According to r²SCAN, for the best-conducting or the mean polarisation, Pt5SiSb (space group P4/mmm) (remark: above a zero of ε1 at 1.07 eV that is too damped to count) has a ħω_p of the lowest plasmon (most conductive polarisation or polarisation average) of 21.98 eV.
At the r²SCAN+rVV10, for the best-conducting or the mean polarisation level, Sr$_2$LaY$_2$Se$_4$I$_2$ (space group R$\bar{3}$m, #166) shows a ħω_p of the lowest plasmon (most conductive polarisation or polarisation average) of 1.81 eV.
At the r²SCAN+rVV10, for the best-conducting or the mean polarisation level, Li15Mg9Pd11AgSn12 (space group P3m1) shows a ħω_p of the lowest plasmon (most conductive polarisation or polarisation average) of 2.09 eV.
At the r²SCAN, for the best-conducting or the mean polarisation level, Sr2LaO3 (space group Immm) shows a ħω_p of the lowest plasmon (most conductive polarisation or polarisation average) of 2.02 eV.